DFT results

Within r2SCAN meta-GGA, a (11-20)-oriented surface of Mg3Hf2 (#166) (slab thickness = 11.1 Å) is found to have a density of electronic states g(E) within roughly 0.2 eV on either side of the Fermi level of 0.641 states/eV per atom. Zn4InGaMg2 (P-1) was studied in r2SCAN meta-GGA, where its a-axis lattice constant equals 3.236 Å, its b equals 4.766 Å, its lattice parameter c equals 5.032 Å, its density equals 5.741 g/cm³, its average nearest-neighbor distance equals 2.728 Å and its average distance from Ga to its 12 nearest neighbors equals 2.911 Å. Hf5ZrZn2O2 (#38) was studied in r2SCAN meta-GGA, where its density equals 11.68 g/cm³, its average nearest-neighbor distance equals 2.361 Å, its a-axis lattice constant equals 8.770 Å, its b equals 3.363 Å, its lattice parameter c equals 11.05 Å and its average distance from Zr to its 2 nearest neighbors equals 2.289 Å. Within HSE06 hybrid DFT, a (010)-oriented surface of Cd4HgS4Te (#8) (slab thickness = 4.2 Å) is found to have an average nearest-neighbor distance of 2.492 Å, a separation of the film's two opposite outermost atomic planes of 3.646 Å and a separation of the closest pair of atoms of 2.457 Å. TiCuAl (#187) was studied in DFT (PBEsol), where its bulk elastic modulus equals 131 GPa. Indium substituting for aluminum (In_Al) in TbAl2 (#227) (1 out of 16) was studied in PET-OMat-S (machine-learned potential), where its substitution energy equals 0.38 eV. Within HSE06+BSE, Nb2SnO6 (#12) is found to have a binding energy of the lowest Q = 0 exciton of 0.391 eV, an energy of the lowest optically active exciton of 2.822 eV and a n_BSE(589 nm) of 2.550. K4PtP2 (R-3m) was studied in r2SCAN+SOC, where its density of electronic states g(E) within roughly 0.4 eV on either side of the Fermi level equals 0.628 states/eV per atom. Bismuth substituting for silicon (Bi_Si) (site 2 of 2) in AuSiAs (#1) (1 out of 12) was studied in mBEEF (remark: doubtful: it includes the strain energy of another functional's geometry), where its substitution energy equals 1.30 eV. A neutral Zr vacancy (13-fold site) in Zr6PdBi2 (P31m) (27-atom cell, from the pure elements) was studied in DFT (PBEsol), where its ΔEf equals 2.44 eV. Within HSE06 hybrid DFT, Zr2B (#12) is found to have a bulk elastic modulus of 133 GPa. FeNiB (#62) was studied in PET-OMat-S (machine-learned potential), where its E_form equals -0.24 eV atom⁻¹. Within r2SCAN meta-GGA, tin substituting for magnesium (Sn_Mg) in Mg6Si2N (#225) (1 out of 48) (remark: doubtful) is found to have a substitution energy of 1.08 eV. Ti4NbGe3 (#140) was studied in r2SCAN meta-GGA, where its a-axis lattice constant equals 10.03 Å, its lattice parameter c equals 5.128 Å, its density equals 6.466 g/cm³, its average nearest-neighbor distance equals 2.623 Å and its separation of the closest pair of atoms equals 2.564 Å. A neutral missing tungsten atom (Va_W) (site 2 of 2) in VW4Si10 (#69) (cell size N_atoms = 45) was studied in HSE06 hybrid DFT, where its density of electronic states g(E) within roughly 0.4 eV on either side of the Fermi level equals 0.210 states/eV per atom. Within r2SCAN+D3(BJ), the (100) surface of PdZrAs2 (P4/nmm) (9.7 Å film) is found to have a theoretical band gap of 0.00 eV.